{"formula": "Co3PtCu4 intermetallic", "sg": "No. 10", "case": "-0.8% (001) biaxial strain", "xc": "GGA-PBEsol", "density of states within about 0.2 eV of the Fermi level [states/eV per atom]": 0.970, "spin polarisation near the Fermi level [%]": -63.11, "largest spin moment on one atom [μB]": 1.712, "energy relative to the unstrained cell [meV/atom]": 0.964, "mean in-plane stress, positive in tension [GPa]": -1.572}
{"formula": "1T-VSeS", "xc": "rev-vdW-DF2", "density of states within about 0.2 eV of the Fermi level [states/eV per atom]": 0.826, "mean Fermi velocity [10⁵ m/s]": 2.769, "shear modulus (Hill average) [GPa]": 33.60, "Young's modulus (Hill average) [GPa]": 81.49, "elastic constant C11 [GPa]": 162.4, "elastic constant C12 [GPa]": 30.32}
{"formula": "A15 niobium stannide", "sg": "No. 223", "xc": "HSE", "density of states within about 0.2 eV of the Fermi level [states/eV per atom]": 0.901}
{"formula": "RhNi6Au intermetallic", "sg": "No. 123", "xc": "GGA-PBEsol", "density of states within about 0.2 eV of the Fermi level [states/eV per atom]": 1.480, "spin polarisation near the Fermi level [%]": -57.25, "largest spin moment on one atom [μB]": 0.794, "magnetocrystalline anisotropy (positive for an easy axis) [meV/atom]": 0.092, "magnetocrystalline anisotropy per volume (positive for an easy axis) [MJ/m³]": 1.261, "orbital moment of the most magnetic element [μB]": 0.043}
{"formula": "Cu6Ge (copper germanide)", "sg": "No. 166", "xc": "GGA-PBEsol", "density of states within about 0.2 eV of the Fermi level [states/eV per atom]": 0.287}
{"formula": "La2Pt4InPb3", "sg": "P-4m2", "case": "on the lattice of La2Pt4InSn3", "xc": "TASK", "remark": "doubtful", "density of states within about 0.2 eV of the Fermi level [states/eV per atom]": 0.419}
{"formula": "Ta3Cr2Mo4 intermetallic", "sg": "No. 164", "case": "+2.25% [1-100] uniaxial strain, lateral dimensions fixed", "xc": "r²SCAN", "density of states within about 0.2 eV of the Fermi level [states/eV per atom]": 0.566, "energy relative to the unstrained cell [meV/atom]": 8.305, "uniaxial stress, positive in tension [GPa]": 7.375}
{"formula": "HfRh2Al5 intermetallic", "sg": "No. 8", "xc": "GGA-PBEsol", "density of states within about 0.2 eV of the Fermi level [states/eV per atom]": 0.495}
{"formula": "Nb3Ru4Zn intermetallic", "sg": "No. 166", "xc": "r2SCAN+SOC", "density of states within about 0.2 eV of the Fermi level [states/eV per atom]": 0.510}
{"formula": "Li2AgSb (lithium silver antimonide)", "sg": "No. 38", "xc": "DFT-LDA", "density of states within about 0.2 eV of the Fermi level [states/eV per atom]": 0.344, "mean Fermi velocity [10⁵ m/s]": 3.663}
{"formula": "Sr2CuPd3P4 (strontium copper palladium phosphide)", "sg": "No. 115", "case": "-3% (001) biaxial strain", "xc": "r²SCAN", "remark": "doubtful", "density of states within about 0.2 eV of the Fermi level [states/eV per atom]": 0.304, "energy relative to the unstrained cell [meV/atom]": 15.30}
{"formula": "CuPt-ordered InAs0.5Sb0.5", "sg": "No. 160", "case": "at 6 gigapascals", "xc": "DFT-LDA", "density of states within about 0.2 eV of the Fermi level [states/eV per atom]": 0.032}
{"formula": "In2La2Ge2O", "sg": "No. 139", "case": "in the La2Y2Ge2O lattice", "xc": "r²SCAN", "density of states within about 0.2 eV of the Fermi level [states/eV per atom]": 0.466, "shear modulus (Hill average) [GPa]": 32.22, "Young's modulus (Hill average) [GPa]": 80.66, "elastic constant C11 [GPa]": 114.2, "elastic constant C12 [GPa]": 44.81, "elastic constant C13 [GPa]": 20.15}
{"formula": "ReV2S4Se2", "sg": "No. 156", "xc": "r2SCAN+D3(BJ)", "density of states within about 0.2 eV of the Fermi level [states/eV per atom]": 0.461, "spin polarisation near the Fermi level [%]": -22.87, "largest spin moment on one atom [μB]": 0.968}
{"formula": "InGa3BBi5", "sg": "No. 160", "xc": "MGGAC", "density of states within about 0.2 eV of the Fermi level [states/eV per atom]": 0.074}
{"formula": "ordered Ta3Al0.5Ga0.5", "sg": "No. 38", "xc": "r²SCAN", "density of states within about 0.2 eV of the Fermi level [states/eV per atom]": 0.430}